Task: estimate the r2SCAN result for the (111) surface of CaCuGe2 (Cmcm).
Answer: surface energy per unit area 0.8 J/m^2

Task: estimate the r2SCAN result for the (111) surface of LiBaAlF6 (P21/c).
Answer: surface energy per unit area 0.5 J/m^2

Q: What does r2SCAN give for the Y<sub>3</sub>HfN<sub>4</sub>(010) surface (#65)?
A: The surface energy per unit area is 1.3 J/m^2.

Task: estimate the r2SCAN result for the (100) surface of Rb2SiAs2 (Ibam).
Answer: surface energy per unit area 0.2 J/m^2

Task: estimate the r2SCAN result for the SrAu<sub>2</sub>Al<sub>2</sub>(112) surface (#139).
Answer: surface energy per unit area 0.9 J/m^2

Q: What does r2SCAN give for the (001) surface of WFeB (Pnma)?
A: The surface energy per unit area is 3.2 J/m^2.

Q: What does r2SCAN give for the ScFe<sub>2</sub>Si<sub>2</sub>(111) surface (#57)?
A: The surface energy per unit area is 2.0 J/m^2.

Q: What does r2SCAN give for the pyrochlore bismuth pyrostannate(210) surface (#227) (remark: may be polar)?
A: The surface energy per unit area is 1.2 J/m^2.

Task: estimate the r2SCAN result for the (11-23) surface of Ga<sub>3</sub>O<sub>3</sub>(PO<sub>4</sub>) (#160) (remark: may be polar).
Answer: surface energy per unit area 1.4 J/m^2

Task: estimate the r2SCAN result for the TiMo<sub>5</sub>(100) surface (#12).
Answer: surface energy per unit area 3.1 J/m^2

Q: What does r2SCAN give for the cubic BaNbO<sub>3</sub>(100) surface?
A: The surface energy per unit area is 1.3 J/m^2.

Task: estimate the r2SCAN result for the Y<sub>2</sub>Ni<sub>3</sub>Si<sub>5</sub>(101) surface (#72) (spin-paired calculation).
Answer: surface energy per unit area 1.5 J/m^2

Q: What does r2SCAN give for the (105) surface of Ba2Zn3As2O2 (I4/mmm)?
A: The surface energy per unit area is 0.6 J/m^2.

Q: What does r2SCAN give for the L21 Cu<sub>2</sub>TiAl(111) surface?
A: The surface energy per unit area is 2.1 J/m^2.

Task: estimate the r²SCAN+rVV10 result for the (100) surface of Ga4Bi3As (P-43m).
Answer: surface energy per unit area 0.6 J/m^2

Q: What does r²SCAN+rVV10 give for the chalcopyrite zinc silicon diarsenide(110) surface?
A: The surface energy per unit area is 0.9 J/m^2.